isolated neutral S–Sr atom pair, lowest state identified, negative values mean the strontium end is negative; scalar-relativistic r2SCAN; μ(R = 1.8 Å): 4.84 D; μ(R = 2 Å): 7.32 D; μ(R = 2.2 Å): 9.16 D
2×1-reconstructed Ge(100) with both atoms of each dimer terminated by one H apiece, reaction Ge-H* + BuSH → Ge-SBu* + H2 (BuSH = butanethiol), supercell area 1.28 nm², p_gas = 10 Pa; transition-state theory on rev-vdW-DF2//r2SCAN+rVV10 (remark: this method missed its lab check on sticking probabilities); Arrhenius activation energy of the reaction from the adsorbed state at 250 °C: 1.40 eV; log10 of the first-order rate constant for reaction of the adsorbed species, in s⁻¹, at 250 °C: -1.3; common logarithm of the rate coefficient for the reverse process (per second) at 250 °C: -7.1; log10 of the reaction probability per surface collision at 250 °C: -15.4
β-Si3N4(0001) surface terminated with 6.0 NH2 and 6.0 NH per nm², gain peak (mostly the symmetric N-H stretch of weakly hydrogen-bonded NH2 bonded to Si) in the infrared difference spectrum (after less before, reacting groups only, field normal to the surface, 20 cm-1 line width) of the step N-H* + SiMe3Cl → N-SiMe2Cl* + CH4, 1.5 nm² supercell; r2SCAN+rVV10 (remark: not checked against measurements; the product may have lower forms); per-cell gain in infrared absorption intensity, given as that of one equally tall line: 5.6 km/mol
h-BN-like Al0.83Sc0.17N with 12.5% Gd substitution on the cation sublattice, layers constrained to be planar, zero external stress, random alloy modelled by one Al34Sc8Gd6N48 SQS; r²SCAN (remark: not checked against measurements); unit-cell edge length a: 3.458 angstrom; c-axis lattice parameter: 4.393 angstrom